First-principles data

Q: What does DFT (PBEsol) give for tetragonal Al2OY4 (space group I4/mmm) (same cell size and shape as Y4In2O) (remark: doubtful)?
A: The phonon-limited in-plane resistivity ρab at 300 K is 128.0 uOhm cm, the e-ph resistivity at 300 K (I ∥ c) is 107.0 uOhm cm, the total EPC strength λ is 0.454 and the electronic MFP λe (T = 300 K) is 3.754 nm.

Q: What does hybrid DFT (HSE06) give for RuW3CN3 (space group Amm2)?
A: The formation energy is 0.0 eV atom⁻¹.

Q: What does PBEsol+DMFT give for trigonal CoCu2 (space group P-3m1)?
A: The calculated energy band gap is 0.0 eV.

Task: estimate the MS-B86bl result for tetragonal HfMoNiZr (space group P4mm).
Answer: mean atomic volume 17 Å³ per atom